Simulation summary

crystal, space group, functional, calculated maximum gap around the Fermi energy [eV], calculated occupied-unoccupied gap [eV]
LiNaAg2O2, C2/c, HSE06@PBE, 2.083, 2.083